1. 1,2,4-triazole adsorbed on amorphous SiO2 with 4.1 Si-CH3 per nm², intact molecule, surface coverage 0.69 nm^-2: r²SCAN+rVV10 (remark: not checked against measurements; one small patch, and a learned potential made the glass) adsorption energy (negative if bound) -0.75 eV
2. MoCl5/m-HfO2(-111), hydroxylated (terminal OH: 2.3 nm⁻², bridging OH: 2.3 nm⁻², H2O: 2.3 nm⁻²), intact molecule, surface coverage 0.76 nm^-2: HSE06-D3//r²SCAN+rVV10 (remark: not checked against measurements; partly dissociated, with a bond stretched by over 18%; a bond of the surface opens) adsorption energy (negative if bound) -3.55 eV
3. MoO2Cl2 adsorbed on Si(100)-(2×1), with one OH and one H on each dimer, and every OH on the same side of the row, coverage 0.85 per nm², intact: CCSD(T)-corrected RPA+rSE//r²SCAN+rVV10 (remark: not checked against measurements; at best metastable, as a reacted form is lower in r2SCAN+rVV10) adsorption energy (negative if bound) -0.97 eV
4. Sb(SiMe3)3 adsorbed on hydroxylated α-Al2O3(0001), with 15.3 bridging OH per nm², coverage 0.73 per nm², intact: r²SCAN+rVV10 (remark: not checked against measurements) adsorption energy (negative if bound) -0.97 eV